formula  symmetry  system  method  remark  result
magnesium cyanamide  #62  (010) surface, 4.9 Å thick  DFT-LDA  doubtful: it includes the strain energy of another functional's geometry  surface energy per unit area 1.0 J m-2
Ca2Zn7Ga  #115  neutral interstitial gallium, 30-atom supercell, referenced to the pure elements  DFT (r2SCAN)  doubtful  E_form 1.4 eV
BaPtZn3  #107  neutral platinum vacancy, 25-atom supercell, referenced to the pure elements  vdW-DF2  doubtful: it includes the strain energy of another functional's geometry  E_form 2.4 eV
Hg2Zn8S2Te3Se5  #5  -  DFT-LDA  -  mh* (harmonic average over directions) 0.170 m0; energy of mixing ΔE_mix (reference states: HgZn4SSe4 and HgZn4STe4, both in space group I-4m2) 11.79 meV/atom
Ti4Au4Al3Tl  P-43m  -  hybrid DFT (HSE06)  -  volume 19 Å³/atom
RhNi3  #221  (111) surface, 8.2 Å thick  DFT-LDA  -  spin polarization near EF -41.22 %; highest spin moment of any atom 0.666 μ_B
Na2BiSbTe4  #10  neutral antimony antisite on the bismuth site, calculated in a cell of 32 atoms  hybrid DFT (HSE06)  -  theoretical width of the largest electronic gap close to EF 1.281 eV; theoretical highest occupied to lowest unoccupied eigenvalue gap 1.281 eV
Sc3NiC4  #71  (100) surface, 5.1 Å thick  DFT (PBEsol)  -  D(E) averaged from about 0.2 eV below to about 0.2 eV above EF 0.698 states/eV per atom
Al3BNAs3  P1  -  DFT (PBEsol)  doubtful: it relaxed to a cell whose proportions differ from the given one's by over 8%  D(E) averaged from about 0.4 eV below to about 0.4 eV above EF 0.106 states/eV per atom
ErZn  -  slab cut parallel to the (110) plane, approximately 7 Å thick  DFT (r2SCAN)  -  magnetization M 1.5 μ_B/atom
Sr2CdO3  #44  neutral interstitial cadmium, calculated in a cell of 30 atoms  hybrid DFT (HSE06)  -  theoretical width of the largest electronic gap close to EF 1.407 eV; theoretical highest occupied to lowest unoccupied eigenvalue gap 1.407 eV
LaNiAuSn2  #67  bismuth substitutional on tin (5-fold site), 1/12 substitution  DFT (PBEsol)  -  D(E) averaged from about 0.4 eV below to about 0.4 eV above EF 0.413 states/eV per atom
HfZrAg2  #99  (110) surface, 9.7 Å thick  r2SCAN+SOC  -  D(E) averaged from about 0.2 eV below to about 0.2 eV above EF 0.665 states/eV per atom
PdNiGa  #129  -  HSE12  -  D(E) averaged from about 0.4 eV below to about 0.4 eV above EF 0.333 states/eV per atom
Y2NiF8  #12  (110) surface, 5.5 Å thick  PBEsol+DMFT  -  largest persistent d-electron local moment in the paramagnet 1.928 μ_B; largest instantaneous d-shell moment m_inst 1.946 μ_B
Ni3Au2CuSn6  #162  -  MACE-MPA-0 (machine-learned potential)  -  E_form -0.2 eV per atom